Calculated properties

| crystal | space group | system | method | remark | theoretical lowest direct bandgap [eV] | experiment |
|---|---|---|---|---|---|---|
| HgZnTe2 | R3m | (11-20)-oriented surface, 8.8 Å film | HSE06 | - | 1.896 | - |
| silicon (Si) | - | (001)-oriented surface, 5.4 Å film, hydrogen-capped | PBE | - | 2.021 | bulk Si (diamond, Fd-3m): smallest direct gap 3.3 eV (300 K) |
| SiGe | Pnma | - | HSE06 | doubtful: the step to a band edge, which was taken from another method's bands, may not hold here | 0.921 | - |
| aluminum phosphate (AlPO4) | P2_1 | (001)-oriented surface, 13.5 Å film | HSE06@PBE | - | 6.384 | - |
| Ca2OsH6 | Fm-3m | (111) surface, 4.1 Å film | r2SCAN | - | 3.048 | - |
| silica (SiO2) | - | (0001)-oriented slab, about 7 Å thick | PBEsol+D3(BJ) | - | 4.174 | - |
| BaCP2 | R-3m | (10-10)-oriented surface, 9.0 Å film | HSE06@PBE | - | 1.570 | - |
| zinc-blende CdSe | F-43m | (110) surface, 4.3 Å film | HSE06@PBE | - | 2.693 | bulk CdSe (zincblende, F-43m): band gap 1.7 eV (300 K) |